Calculated properties

With r2SCAN on r2SCAN+rVV10 geometries, we obtain for a C atom (in a molecule with no bond to the surface; bonded to 3 H and O) of intact adsorbed Hf(MeCp)2Me(OMe) on α-cristobalite SiO₂ (101) with a trimethylsiloxy grafting density of 2.4 nm⁻² and a surface OH density of 2.4 nm⁻² (surface concentration Γ = 0.61 nm⁻²) (remark: one of several forms of this termination) an initial-state Bader charge of C (no core hole) of 0.56 e, a Bader charge of C with the core hole (hole charge included) of -0.54 e and a Bader electrons gained by the adsorbate upon core-hole creation (overestimates the charge transfer) of 0.06. Calculations on a C atom (bonded to H and 2 C, and to Ru of the surface; C-C 1.44 to 1.48 Å, C-surface Ru 2.17 Å; one of 2 alike) of intact adsorbed Mo(C6H6)2 on clean Ru(0001) (surface concentration Γ = 0.99 nm⁻²) with r2SCAN on r2SCAN+rVV10 geometries (remark: partly dissociated, with a bond stretched by over 18%; at best metastable, as a reacted form is lower) yield an initial-state Bader charge of C (no core hole) of -0.09 e, a Bader charge of C with the core hole (hole charge included) of -1.14 e, a Bader electrons gained by the adsorbate upon core-hole creation (overestimates the charge transfer) of 0.92 and a max–min spread in initial-state C 1s chemical shifts among like atoms of 0.18 eV. With r2SCAN on r2SCAN+rVV10 geometries, we obtain for a C atom (in C3H7O; bonded to 3 H and C; one of 2 alike) of reacted Ti(OiPr)4 (split into C9H21O3Ti (on O and Zr) and C3H7O (on Zr)) on bare (1̄11) surface of monoclinic ZrO₂ (surface concentration Γ = 0.56 nm⁻²) (remark: other products may be lower) an initial-state Bader charge of C (no core hole) of 0.05 e, a Bader charge of C with the core hole (hole charge included) of -1.10 e, a Bader electrons gained by the adsorbate upon core-hole creation (overestimates the charge transfer) of 0.14 and a max–min spread in initial-state C 1s chemical shifts among like atoms of 0.25 eV. With r2SCAN on r2SCAN+rVV10 geometries, we obtain for a C atom (bonded to 3 H and N; one of 4 alike) of intact adsorbed Zr(NEtMe)4 on adsorbate-free cubic-phase TaN(100) with structural distortion (surface concentration Γ = 0.65 nm⁻²) (remark: the thin slab distorts; the surface is metastable, as it has a lower form; the hole is probably overscreened in this small cell) a Bader charge of C with the core hole (hole charge included) of -0.83 e and a Bader electrons gained by the adsorbate upon core-hole creation (overestimates the charge transfer) of 0.58. With r2SCAN on r2SCAN+rVV10 geometries, we obtain for a C atom (in C2H3O2, which has no bond to the surface; bonded to 3 H and C) of reacted acetic acid (split into C2H3O2 (with no bond to the surface) and H (on N)) on AlN(101̄0) fully covered with Al-NH₂ and N-H groups (one NH₂ per top Al, one H per top N) (surface concentration Γ = 1.08 nm⁻²) (remark: other products may be lower) an initial-state Bader charge of C (no core hole) of -0.01 e, a Bader charge of C with the core hole (hole charge included) of -1.10 e and a Bader electrons gained by the adsorbate upon core-hole creation (overestimates the charge transfer) of 0.10. With r2SCAN on r2SCAN+rVV10 geometries, we obtain for a C atom (bonded to 3 H and N; one of 2 alike) of intact adsorbed AlH3(NEtMe2) on hydroxylated alpha-phase Al₂O₃ (0001) with 15.3 × 10¹⁴ bridging OH groups per cm² (surface concentration Γ = 0.73 nm⁻²) an initial-state Bader charge of C (no core hole) of 0.29 e, a Bader charge of C with the core hole (hole charge included) of -0.79 e and a Bader electrons gained by the adsorbate upon core-hole creation (overestimates the charge transfer) of 0.08. Calculations on a C atom (in C5HF6O2; bonded to 3 F and C; one of 2 alike) of reacted hexafluoroacetylacetone (enol) (split into C5HF6O2 (on Sn) and H (on O)) on clean rutile SnO₂(110) (surface concentration Γ = 0.78 nm⁻²) with r2SCAN on r2SCAN+rVV10 geometries (remark: other products may be lower) yield an initial-state Bader charge of C (no core hole) of 1.89 e, a Bader charge of C with the core hole (hole charge included) of 0.92 e, a Bader electrons gained by the adsorbate upon core-hole creation (overestimates the charge transfer) of 0.16 and a max–min spread in initial-state C 1s chemical shifts among like atoms of 0.06 eV. Calculations on a C atom (in C5MoO5; bonded to O and Mo, and to N of the surface; C-O 1.27 Å, C-Mo 2.06 Å, C-surface N 1.44 Å) of reacted Mo(CO)6 (split into C5MoO5 (on N and Si) and CO (on N and Si)) on adsorbate-free β-Si₃N₄(0001) (surface concentration Γ = 0.67 nm⁻²) with r2SCAN on r2SCAN+rVV10 geometries (remark: the surface is metastable, as it has a lower form; other products may be lower; less sure, as electrons probably drifted into a level that the hole pulls down) yield a Bader charge of C with the core hole (hole charge included) of 0.11 e and a Bader electrons gained by the adsorbate upon core-hole creation (overestimates the charge transfer) of 0.81.